DFT results

- monoclinic ZrTa3C4(010) surface (space group P21/m, #11), 6.4 Å film: r2SCAN meta-GGA specific surface energy 3.5 J/m2
- hexagonal La2O3 (space group P-3m1, #164), Y replacing La, 1 in 12: DFT (PBEsol) energy of substitution -0.1 eV
- trigonal LaLuO3 (space group P3m1, #156), Ca replacing Lu, 1 in 6: SevenNet-0 (machine-learned potential) energy of substitution 2.9 eV
- trigonal ordered Mg0.5Cd0.5S0.5Se0.5(11-20) surface (space group P3m1, #156), 8.3 Å film: DFT (PBE) valence band maximum below the vacuum level 6.2 eV